With HISS, we obtain for an As dangling bond (backed by two Ga and one In) with added OH near the interface of Al2O3 on In0.5Ga0.5As(110) (1.0 Å into the In0.5Ga0.5As from interface 2, the lower (110) face of In0.5Ga0.5As against Al2O3) (remark: one site in one model; shallow levels aren't counted; a lower structure may be missing; the passivant also bonds to other atoms) a thermodynamically stable charge state for all Fermi levels in the In0.5Ga0.5As gap of 0.00 e.